Within r²SCANh, Ir₁₅Pd₂Ag₁₅S₃₂ [Pm, no. 6] is found to have a theoretical band gap with SOC of 0.71 eV, a theoretical density of 7.65 g cm⁻³ and a ΔE vs. competing phases of 24 meV per atom.
Ga₄Co₈Sc₁₈GeSi [P4/mmm, no. 123] was studied in r2SCAN, where its theoretical density equals 4.83 g cm⁻³, its ΔE vs. competing phases equals 69 meV per atom, its cohesive energy of the solid equals 4.50 eV atom⁻¹ and its density of states at the Fermi level equals 0.45 per eV per atom.
A (100)-oriented surface of Nb₆AsSe₂ [Pnnm, no. 58] was studied in r2SCAN, where its r2SCAN-calculated energy of nondissociative adsorption of CO equals -2.72 eV.
Na₂SnO₆H₆ [R-3, no. 148] was studied in r²SCAN+rVV10, where its theoretical density equals 3.19 g cm⁻³, its ΔE vs. competing phases equals 8 meV per atom and its cohesive energy of the solid equals 3.91 eV atom⁻¹. As measured, it has a density of 3.06 g/cm³.
MoTaO₄ [Cmmm, no. 65] was studied in r²SCAN+U, where its maximum on-site magnetic moment equals 1.72 Bohr magnetons, its saturation magnetisation μ_0M_s equals 0.00 T and its FM stabilisation energy against the most favourable competing order equals -72 meV per magnetic atom.
Within r²SCAN+rVV10, InLiSeS [P-3m1, no. 164] is found to have a K0 of 31 GPa.
Within r²SCAN+U, Ba₅Fe₅In₂S₁₂O₄₈ [P-1, no. 2] is found to have a theoretical density of 3.93 g cm⁻³ and a ΔE vs. competing phases of 36 meV per atom.
Within r²SCAN+rVV10, In₂ZnCsAs₃ [P4₂/mmc, no. 131] is found to have a formation energy of -0.5 eV atom⁻¹.